Simulation summary

the product complex of the gas-phase reaction Al(CH3CH(CH3)O)(CH3)2 + Si(OH)(NH2)3 → Al(OSi(NH2)3)(CH3)2 + CH3CH(CH3)OH, singlet; second reactant: a molecular model of a silanol on nitride; surface modeled: silicon nitride
functional: ωB97X-D3(BJ)
H–O distance (bond formed in the reaction): 1.02 Å
Mayer bond index of the H-O bond that the reaction creates: 0.79

transition structure for MoO(OH)$_2$Cl$_2$ formation by gas-phase addition of H$_2$O to MoO$_2$Cl$_2$, reaction path with spin multiplicity 1
functional: ωB97X-D3(BJ)
bond-breaking H···O distance: 1.26 Å
Mayer bond order for the H-O bond being cleaved: 0.39
r_Mo–O (forming bond): 2.09 Å
Mayer bond order of the incipient Mo···O bond: 0.66
r_H–O (forming bond): 1.18 Å
Mayer bond order of the incipient H···O bond: 0.51

gas-phase reaction H2O + SiH(OSiH3)3 → H2 + Si(OH)(OSiH3)3, second reactant: a molecular model of a hydride; surface modeled: silica
functional: ωB97X-D3(BJ)
length of the first reactant's hydrogen–oxygen bond undergoing reaction: 0.96 Å
BO_Mayer(H–O) of the reacting bond in reactant 1: 1.00
length of the silicon–hydrogen bond that reacts in the second reactant: 1.47 Å
Mayer bond index for the Si-H bond that reacts in the second reactant: 0.97
q$_{Hirshfeld}$(Si) at the reaction site in reactant 2: 0.56 e

product complex of the gas-phase reaction Hf(CH3O)(MeCp)2(CH3) + Si(OH)(NH2)3 → Hf(OSi(NH2)3)(MeCp)2(CH3) + CH3OH, singlet; second reactant: a molecular model of a silanol on nitride; surface modeled: silicon nitride
functional: ωB97X-D3(BJ)
H–O distance (bond formed in the reaction): 0.98 Å
Mayer bond index of the H-O bond that the reaction creates: 0.90

pre-reaction adduct for gas-phase formation of Si(CH$_3$)$_3$(OC$_6$H$_5$) and CH$_3$OH from Si(CH$_3$)$_3$(OCH$_3$) and C$_6$H$_5$OH, singlet; second reactant: a molecular model of a phenolic hydroxyl; surface modeled: an oxidised carbon mask, or a resist
functional: ωB97X-D3(BJ)
H–O distance (bond formed in the reaction): 1.79 Å
Mayer bond index of the H-O bond that the reaction creates: 0.05

the reactant complex of the gas-phase reaction Si(OCH3)3(CH2CH2CH3) + Si(OH)2(OSiH3)2 → Si(OCH3)2(CH2CH2CH3)(OSi(OH)(OSiH3)2) + CH3OH, singlet; second reactant: a molecular model of a geminal silanol; surface modeled: silica
functional: ωB97X-D3(BJ)
H–O distance (bond formed in the reaction): 1.81 Å
Mayer bond index of the H-O bond that the reaction creates: 0.05

the gas-phase reaction H2O + Si(O)(OSiH3)2 → Si(OH)2(OSiH3)2, second reactant: a molecular model of a silanone, which is an Si=O; surface modeled: silica
functional: ωB97X-D3(BJ)
H···O distance for the cleaved bond in the product: 3.50 Å
Mayer bond order between the formerly bonded H and O atoms in the product: 0.00
H-O distance in the product (new bond): 0.96 Å
Mayer bond index for the H-O bond formed in the product: 0.93
Si-O distance in the product (new bond): 1.63 Å
Mayer bond index for the Si-O bond formed in the product: 1.30

reactant complex of the gas-phase reaction Ru(C2H5)Cp(CO) + HOSiH2OSiH2OH → RuH(OSiH2OSiH2OH)(C2H5)Cp(CO), singlet; second reactant: a molecular model of a pair of neighbouring silanols; surface modeled: silica
functional: ωB97X-D3(BJ)
r(H–O) of the scissile bond: 0.98 Å
bond order (Mayer) of the H–O bond broken on going from reactants to products: 0.87
Ru–H distance (bond formed in the reaction): 2.55 Å
Mayer bond index of the Ru-H bond that the reaction creates: 0.04
Ru–O distance (bond formed in the reaction): 3.50 Å
Mayer bond index of the Ru-O bond that the reaction creates: 0.00

gas-phase reaction Mo(MeCp)(CO)(NO) + Si(OH)(NH2)3 → MoH(OSi(NH2)3)(MeCp)(CO)(NO), second reactant: a molecular model of a silanol on nitride; surface modeled: silicon nitride
functional: ωB97X-D3(BJ)
H···O distance for the cleaved bond in the product: 3.47 Å
Mayer bond order between the formerly bonded H and O atoms in the product: 0.00
Mo-H distance in the product (new bond): 1.69 Å
Mayer bond index for the Mo-H bond formed in the product: 0.78
Mo-O distance in the product (new bond): 2.02 Å
Mayer bond index for the Mo-O bond formed in the product: 0.74

the reactant complex of the gas-phase addition MoO2F2 + H2O → MoO(OH)2F2, singlet
functional: ωB97X-D3(BJ)
r(H–O) of the scissile bond: 0.97 Å
bond order (Mayer) of the H–O bond broken on going from reactants to products: 0.97
Mo–O distance (bond formed in the reaction): 2.42 Å
Mayer bond index of the Mo-O bond that the reaction creates: 0.21
H–O distance (bond formed in the reaction): 3.60 Å
Mayer bond index of the H-O bond that the reaction creates: 0.00

the reactant complex of the gas-phase reaction MoCp2 + HOSiH2OSiH2OH → MoH(OSiH2OSiH2OH)Cp2, triplet; second reactant: a molecular model of a pair of neighbouring silanols; surface modeled: silica
functional: ωB97X-D3(BJ)
r(H–O) of the scissile bond: 0.97 Å
bond order (Mayer) of the H–O bond broken on going from reactants to products: 0.89
Mo–H distance (bond formed in the reaction): 2.71 Å
Mayer bond index of the Mo-H bond that the reaction creates: 0.05
Mo–O distance (bond formed in the reaction): 3.63 Å
Mayer bond index of the Mo-O bond that the reaction creates: 0.00

the gas-phase reaction Al(CH3CH(CH3)O)(CH3)2 + SiH(OSiH3)3 → Al(Si(OSiH3)3)(CH3)2 + CH3CH(CH3)OH, second reactant: a molecular model of a hydride; surface modeled: silica
functional: ωB97X-D3(BJ)
length of the new hydrogen–oxygen bond in the second reaction product: 0.96 Å
Mayer bond order (MBO) of the newly formed H–O bond in the second product: 0.98

transition state of the gas-phase reaction Ru(chd)(CO)2 + HOSiH2OSiH2OH → RuH(OSiH2OSiH2OH)(chd)(CO)2, singlet path; second reactant: a molecular model of a pair of neighbouring silanols; surface modeled: silica; chd: 1,3-cyclohexadiene
functional: ωB97X-D3(BJ)
bond-breaking H···O distance: 1.45 Å
Mayer bond order for the H-O bond being cleaved: 0.23
r_Ru–H (forming bond): 1.61 Å
Mayer bond order of the incipient Ru···H bond: 0.59
r_Ru–O (forming bond): 2.19 Å
Mayer bond order of the incipient Ru···O bond: 0.41

gas-phase reaction CH3CH2OH + Si(NH2)(OSiH3)3 → NH3 + Si(OSiH3)3(OCH2CH3), second reactant: a molecular model of an amino group on oxide; surface modeled: silicon oxynitride
functional: ωB97X-D3(BJ)
length of the first reactant's hydrogen–oxygen bond undergoing reaction: 0.96 Å
BO_Mayer(H–O) of the reacting bond in reactant 1: 0.98
length of the silicon–nitrogen bond that reacts in the second reactant: 1.70 Å
Mayer bond index for the Si-N bond that reacts in the second reactant: 1.31
q$_{Hirshfeld}$(Si) at the reaction site in reactant 2: 0.58 e

the reactant complex of the gas-phase reaction Hf(CH3O)3Cp + SiH3NHSiH3 → Hf(N(SiH3)2)(CH3O)2Cp + CH3OH, singlet; second reactant: a molecular model of an imide bridge; surface modeled: silicon nitride
functional: ωB97X-D3(BJ)
H–O distance (bond formed in the reaction): 2.44 Å
Mayer bond index of the H-O bond that the reaction creates: 0.00

the reactant complex of the gas-phase reaction MoO2Br2 + HOSiH2OSiH2OH → MoO(OSiH2OSiH2OH)(OH)Br2, singlet; path: proton relay through the neighboring OH; second reactant: a molecular model of a pair of neighbouring silanols; surface modeled: silica
functional: ωB97X-D3(BJ)
r(H–O) of the scissile bond: 0.97 Å
Mo–O distance (bond formed in the reaction): 2.43 Å
Mayer bond index of the Mo-O bond that the reaction creates: 0.22
H–O distance for the shorter bond formed in the reaction: 3.27 Å
Mayer BO of the shorter H-O bond created by the reaction: 0.00
H–O bond length (longer bond formed by the reaction): 3.33 Å

gas-phase reaction RuO4 + Si(OOH)(OSiH3)3 → RuO3(OOSi(OSiH3)3)(OH), second reactant: a molecular model of a hydroperoxide; surface modeled: silica
functional: ωB97X-D3(BJ)
remark: a species has a lower, rearranged form
H···O distance for the cleaved bond in the product: 2.14 Å
Mayer bond order between the formerly bonded H and O atoms in the product: 0.00
Ru-O distance in the product (new bond): 2.03 Å
Mayer bond index for the Ru-O bond formed in the product: 0.70
H-O distance in the product (new bond): 0.99 Å
Mayer bond index for the H-O bond formed in the product: 0.89

gas-phase reaction NH3 + Si(OH)(OSiH3)3 → H2O + Si(NH2)(OSiH3)3, second reactant: a molecular model of a lone silanol; surface modeled: silica
functional: ωB97X-D3(BJ)
newly formed H–O bond distance in product 1: 0.96 Å
Mayer bond order (MBO) of the newly formed H–O bond in the first product: 1.00
length of the new silicon–nitrogen bond in the second reaction product: 1.70 Å
Mayer bond order (MBO) of the newly formed Si–N bond in the second product: 1.31
Hirshfeld charge of the reaction-site Si atom in the second product: 0.58 e

transition state of the gas-phase reaction Hf(CH3O)3Cp + Si(OH)(CH3)(OSiH3)2 → Hf(OSi(CH3)(OSiH3)2)(CH3O)2Cp + CH3OH, singlet path; second reactant: a molecular model of a silanol beside a methyl; surface modeled: a low-k organosilicate
functional: ωB97X-D3(BJ)
r_H–O (forming bond): 1.27 Å
Mayer bond order of the incipient H···O bond: 0.39

the reactant complex of the gas-phase reaction Si(OCH3)3(CH2CH2CH3) + HOSiH2OSiH2OH → Si(OCH3)2(CH2CH2CH3)(OSiH2OSiH2OH) + CH3OH, singlet; second reactant: a molecular model of a pair of neighbouring silanols; surface modeled: silica
functional: ωB97X-D3(BJ)
H–O distance (bond formed in the reaction): 1.80 Å
Mayer bond index of the H-O bond that the reaction creates: 0.04

gas-phase reaction CH3CH2OH + cyclo[CH2SiH2CH2SiH2] → CH3CH2OSiH2CH2SiH2CH3, second reactant: a molecular model of a carbosilane ring of two Si; surface modeled: a low-k organosilicate
functional: ωB97X-D3(BJ)
H···O distance for the cleaved bond in the product: 3.92 Å
Mayer bond order between the formerly bonded H and O atoms in the product: 0.00
H-C distance in the product (new bond): 1.10 Å
Mayer bond index for the H-C bond formed in the product: 0.93
Si-O distance in the product (new bond): 1.65 Å
Mayer bond index for the Si-O bond formed in the product: 1.10

transition-state structure for the Si(CH$_3$)$_3$(OSi(NH$_2$)$_3$) + CH$_3$OH channel of the gas-phase Si(CH$_3$)$_3$(OCH$_3$) + Si(OH)(NH$_2$)$_3$ reaction, singlet path; second reactant: a molecular model of a silanol on nitride; surface modeled: silicon nitride
functional: ωB97X-D3(BJ)
r_H–O (forming bond): 1.07 Å
Mayer bond order of the incipient H···O bond: 0.67

product complex of the gas-phase reaction Hf(CH3O)(MeCp)2(CH3) + HOSiH2OSiH2OH → Hf(OSiH2OSiH2OH)(MeCp)2(CH3) + CH3OH, singlet; second reactant: a molecular model of a pair of neighbouring silanols; surface modeled: silica
functional: ωB97X-D3(BJ)
H–O distance (bond formed in the reaction): 0.98 Å
Mayer bond index of the H-O bond that the reaction creates: 0.85

gas-phase reaction RuO4 + Si(OH)(OSiH3)3 → RuO3(OSi(OSiH3)3)(OH), second reactant: a molecular model of a lone silanol; surface modeled: silica
functional: ωB97X-D3(BJ)
remark: a species has a lower, rearranged form
H···O distance for the cleaved bond in the product: 1.85 Å
Mayer bond order between the formerly bonded H and O atoms in the product: 0.02
Ru-O distance in the product (new bond): 1.97 Å
Mayer bond index for the Ru-O bond formed in the product: 0.71
H-O distance in the product (new bond): 0.98 Å
Mayer bond index for the H-O bond formed in the product: 0.93

transition-state structure for the Si(CH$_3$)$_3$(OB(OSiH$_3$)$_2$) + CH$_3$OH channel of the gas-phase Si(CH$_3$)$_3$(OCH$_3$) + B(OH)(OSiH$_3$)$_2$ reaction, singlet path; second reactant: a molecular model of boron's hydroxyl; surface modeled: silica
functional: ωB97X-D3(BJ)
r_H–O (forming bond): 1.03 Å
Mayer bond order of the incipient H···O bond: 0.77

WOF$_4$···CH$_3$OH reactant complex on the gas-phase addition pathway to W(CH$_3$O)(OH)F$_4$, singlet spin state
functional: ωB97X-D3(BJ)
r(H–O) of the scissile bond: 0.97 Å
bond order (Mayer) of the H–O bond broken on going from reactants to products: 0.93
W–O distance (bond formed in the reaction): 2.18 Å
Mayer bond index of the W-O bond that the reaction creates: 0.44
H–O distance (bond formed in the reaction): 3.43 Å
Mayer bond index of the H-O bond that the reaction creates: 0.00

reactant complex of the gas-phase reaction Mo(cyclo[CH2CHCHCHCHCHCH])(CO)2 + B(OH)(OSiH3)2 → MoH(cyclo[CH2CHCHCHCHCHCH])(OB(OSiH3)2)(CO)2, singlet; second reactant: a molecular model of boron's hydroxyl; surface modeled: silica
functional: ωB97X-D3(BJ)
r(H–O) of the scissile bond: 0.96 Å
bond order (Mayer) of the H–O bond broken on going from reactants to products: 0.91
Mo–H distance (bond formed in the reaction): 4.95 Å
Mayer bond index of the Mo-H bond that the reaction creates: 0.00
Mo–O distance (bond formed in the reaction): 4.16 Å
Mayer bond index of the Mo-O bond that the reaction creates: 0.00

product complex of the gas-phase reaction Hf(CH3O)3Cp + C6H5OH → Hf(OC6H5)(CH3O)2Cp + CH3OH, singlet; second reactant: a molecular model of a phenolic hydroxyl; surface modeled: an oxidised carbon mask, or a resist
functional: ωB97X-D3(BJ)
H–O distance (bond formed in the reaction): 0.97 Å
Mayer bond index of the H-O bond that the reaction creates: 0.94

the product complex of the gas-phase reaction H2O + Si(OCH3)(OSiH3)3 → CH3OH + Si(OH)(OSiH3)3, singlet; second reactant: a molecular model of a methoxy group; surface modeled: silica
functional: ωB97X-D3(BJ)
r(H–O) of the scissile bond: 2.09 Å
bond order (Mayer) of the H–O bond broken on going from reactants to products: 0.00
r(Si–O) of the scissile bond: 2.97 Å
bond order (Mayer) of the Si–O bond broken on going from reactants to products: 0.04
H–O distance (bond formed in the reaction): 0.97 Å
Mayer bond index of the H-O bond that the reaction creates: 0.95

gas-phase reaction CH3CH2OH + cyclo[NHSiH2NHSiH2] → CH3CH2OSiH2NHSiH2NH2, second reactant: a molecular model of a silazane ring of two Si; surface modeled: silicon nitride
functional: ωB97X-D3(BJ)
length of the first reactant's hydrogen–oxygen bond undergoing reaction: 0.96 Å
BO_Mayer(H–O) of the reacting bond in reactant 1: 0.98

the transition state of the gas-phase reaction MoO2Br2 + Si(OH)(OSiH3)3 → MoO(OSi(OSiH3)3)(OH)Br2, singlet path; second reactant: a molecular model of a lone silanol; surface modeled: silica
functional: ωB97X-D3(BJ)
bond-breaking H···O distance: 1.27 Å
Mayer bond order for the H-O bond being cleaved: 0.35
r_Mo–O (forming bond): 2.11 Å
Mayer bond order of the incipient Mo···O bond: 0.54
r_H–O (forming bond): 1.17 Å
Mayer bond order of the incipient H···O bond: 0.53

the transition state of the gas-phase reaction H2O + Si(OCH3)(OSiH3)3 → Si(OH)(OSiH3)3 + CH3OH, singlet path; second reactant: a molecular model of a methoxy group; surface modeled: silica
functional: ωB97X-D3(BJ)
bond-breaking H···O distance: 1.00 Å
Mayer bond order for the H-O bond being cleaved: 0.88
bond-breaking C···O distance: 2.39 Å
Mayer bond order for the C-O bond being cleaved: 0.13
r_H–O (forming bond): 4.13 Å
Mayer bond order of the incipient H···O bond: 0.00